Task: estimate the ωB97M-V//ωB97X-D3(BJ) result for gaseous Ni(hfac) (name: (hexafluoroacetylacetonato)nickel) (remark: not checked against measurements).
Answer: adiabatic ionization energy (AIE) 8.35 eV

Task: estimate the HSE06 result for O vacancy with added S near the amorphous SiO2/amorphous InGaZnO4 interface (0.3 Å from interface 1 on the amorphous SiO2 side) (remark: one site in one model; a nearby site is lower; a lower state of another sort isn't counted; the passivant doesn't stay bonded at the defect; includes a wider rearrangement of the stack; an unsure charge correction; its depth differs with its charge; not checked against measurements).
Answer: binding energy of S relative to a free S atom (positive if bound), Fermi level at the VBM of amorphous InGaZnO4 4.74 eV

Task: estimate the r2SCAN+rVV10 result for a shorted capacitor of wurtzite Al0.67Sc0.33N (0001) between Co(0001) electrodes (8 cation planes thick, ordered alloy with zigzag chains of the rarer cation, hcp Co strained to fit the film, abrupt single-domain model, at the interface that the polarization points away from) (remark: not checked against measurements; an electrode reconstructed).
Answer: distance between the film's outermost cation plane and the first electrode plane 2.43 Å, Δz_buckling (first electrode layer) 0.31 Å, total Bader charge in the interface-side half of the electrode slab 2.63 e/nm², mean magnetic moment in the electrode's first plane 1.86 μB, mean Bader charge on the outermost nitrogen atoms of the film -1.98 e and largest outward offset of the film's N from its terminal cation layer 0.84 Å

Q: What does r2SCAN+rVV10 give for initially bare tetragonal SrTiO3(001), SrO-ended, after adsorbing 2.5 HF per nm² (1.21 nm² cell)?
A: The vacuum-referenced VBM of the slab's upper half is -5.67 eV and the lowest unoccupied state in the upper half of the slab, referenced to the vacuum level is -3.07 eV.

Q: What does rev-vdW-DF2//r2SCAN+rVV10 give for the reaction ZnCl* + F* + SiCl4(g) → ZnCl2* + SiFCl3(g) at a top Zn atom (originally bonded to 5 F) on ZnF2(101) surface (in-plane supercell area: 1.32 nm2) (remark: not checked against measurements; a state may be metastable)?
A: The reaction energy for uptake of the ligand is -0.77 eV.

Task: estimate the HSE06 on r2SCAN+rVV10 geometries result for HfO2 in the monoclinic P21/c phase with cation-site fractions of 6.25% Y and 6.25% Gd and a compensating O-site vacancy fraction of 3.12% (cell and ions relaxed to zero stress, single Hf28Y2Gd2O62 SQS cell) (remark: not checked against measurements).
Answer: total energy difference with respect to the polar Pca2_1 polymorph -42.8 meV per formula unit

Task: estimate the r2SCAN result for one impact of a neutral 5 eV O atom on rearranged amorphous Si3N4 with NH2 and NH groups (incident along the normal, aimed at a point 0.1 Å from the highest Si atom, on a line that passes 0.60 Å from H 0.7 Å above the top and 0.66 Å from N at the top, slab at 0 K, at the moment of the greatest force on the projectile) (remark: not checked against measurements; one trajectory, not a mean; a learned potential made the glass).
Answer: P.E. w.r.t. the resting slab and a non-interacting projectile 2.07 eV

Task: estimate the TASK result for an O vacancy with added H near the interface of orthorhombic HfO2(100) on amorphous SiO2 (depth into orthorhombic HfO2 from interface 1: 0.7 Å) (remark: one site in one model; shallow levels aren't counted; the passivant doesn't stay bonded at the defect; the defect moves or rebonds away from this site; its depth differs with its charge).
Answer: favored charge state at E_F = E_V of orthorhombic HfO2 3 e and favoured charge state with the Fermi level at the conduction band edge of orthorhombic HfO2 -1 e